Crystal & System & Functional & Remark & Result \\
\hline
(001)-stacked superlattice of SrO and BaO, both in the sodium chloride structure & 2 and 2 cation planes in turn, stress-free, space group P4/nmm & r²SCAN+rVV10 & not checked against measurements & mean distance between strontium and its coordinating neighbours 2.618 angstrom; shortest Sr bond length 2.511 angstrom; ECoN(Sr) 5.9; greatest distance of any Sr atom from its ideal site 0.07 angstrom; mean distance between barium and its coordinating neighbours 2.700 angstrom; shortest Ba bond length 2.674 angstrom \\
SrTiO$_3$/LaScO$_3$ superlattice (perovskite structure, (111) orientation) & 2 and 2 cation planes in turn, stress-free, space group P1 & r²SCAN+rVV10 & not checked against measurements & mean distance between strontium and its coordinating neighbours 2.687 angstrom; shortest Sr bond length 2.492 angstrom; ECoN(Sr) 9.1; greatest distance of any Sr atom from its ideal site 0.18 angstrom; mean distance between lanthanum and its coordinating neighbours 2.566 angstrom; shortest La bond length 2.364 angstrom \\